First-principles data

Q: What does MACE-MPA-0 (machine-learned potential) give for tetragonal Li4Cu2GeSb (P-4m2, #115) (SL with (m, n) = (1, 1))?
A: The V/N is 14.6 Å^3/atom.

Task: estimate the PBEsol result for monoclinic ZnCdHg2S4 (Pm, #6) (SL with (m, n) = (2, 2)) (remark: doubtful: the gap is so narrow that the bands may be inverted).
Answer: hole conductivity effective mass (directional harmonic mean) 0.130 mₑ

Task: estimate the PBEsol result for monoclinic AlInGa2Sb4 (Pm, #6) (SL with (m, n) = (3, 3)).
Answer: V/N 30.2 Å^3/atom

Task: estimate the PBE+D3(BJ) result for a free-standing 2D crystal of InGaSSe (180°-twisted bilayer, Se-on-Ga stacking).
Answer: theoretical electronic band gap 1.21 eV

Q: What does RPBE give for monoclinic Cu4O2SeS (P21, #4) (SL with (m, n) = (2, 2))?
A: The average DOS within approximately ±0.4 eV of the Fermi level is 0.424 states/eV per atom.

Q: What does LDA give for trigonal ordered In0.5Ga0.5Sb (P3m1, #156) (SL with (m, n) = (1, 1))?
A: The theoretical electronic band gap is 0.00 eV.
Measurements on In0.5Ga0.5Sb (alloy, F-43m) find a band gap of 0.34 eV.

Q: What does HSE06@PBE give for a free-standing 2D crystal of platinum disulfide (PtS2) (bilayer, one layer rotated by 180°, S over deeper-lying S) (remark: doubtful)?
A: The EA is 4.47 eV.

Q: What does PBE give for trigonal NbMoCr2Al2C2 (P3m1, #156) (SL with (m, n) = (1, 1))?
A: The average DOS within approximately ±0.4 eV of the Fermi level is 0.664 states/eV per atom.

Q: What does LDA give for a free-standing 2D crystal of lead selenide (PbSe) (remark: doubtful)?
A: The valence band maximum below the vacuum level is 6.48 eV.

Q: What does PBEsol give for TiCrN2 (P4/mmm)?
A: The net magnetic moment μ is 0.62 Bohr magnetons per atom.

Task: estimate the mBJ result for trigonal YLuO3 (P3m1, #156) (SL with (m, n) = (1, 1)).
Answer: hole conductivity effective mass (directional harmonic mean) 1.152 mₑ

Q: What does PBE+D3(BJ) give for a sheet of VSSe (two layers, turned 180°, Se over V) (remark: doubtful)?
A: The bilayer E_bind per unit area is 0.610 J/m^2.